DFT results

compound	symmetry	theory	result
ScNi4As2	P42/mnm	r2SCAN meta-GGA	mean atoms-in-molecules (AIM) basin volume for Sc 10.8 Å3; mean atoms-in-molecules (AIM) basin volume for Ni 11.6 Å3; mean atoms-in-molecules (AIM) basin volume for As 17.4 Å3
Ce2H2IBr3	P3m1	r2SCAN+rVV10	principal EFG component Vzz at the I site 7.85 ×10²¹ V/m²; I quadrupolar asymmetry parameter ηQ 0.07; absolute value of the nuclear quadrupole coupling constant of iodine 131 MHz; highest nuclear quadrupole resonance frequency of iodine 39.1 MHz
ErPdSn	P-62m	r2SCAN meta-GGA	bare conduction-electron plasma energy Ep 3.22 eV; minimum unscreened ħω_p over polarizations 2.69 eV; lowest bulk plasmon energy 14.23 eV; LSPR quality factor −ε′/ε″ (λ = 633 nm) 0.12; solar absorptance of an opaque sample 47 %; visible light transmission (VLT) through a 10 nm film 29 %
VMnAl	I4mm	r2SCAN meta-GGA	reflectance (λ = 450 nm) 53 %; reflectance (λ = 550 nm) 52 %; reflectance (λ = 633 nm) 52 %; reflectance (λ = 650 nm) 52 %